First-principles data

DFT (r2SCAN) run on Ca-Ru-Al compound Ca₂RuAl₃ (P6₃/mmc, No. 194) finished: interband ε2 (0.5 eV) = 57, interband ε2 (0.75 eV) = 47, interband ε2 (1 eV) = 26, interband ε2 (1.25 eV) = 19, interband ε2 (1.5 eV) = 17, interband ε2 (2 eV) = 19
DFT (r2SCAN) run on Sr2Pd6SiSb (C2/m) finished: interband ε2 (3 eV) = 9.6, interband ε2 (5 eV) = 4.3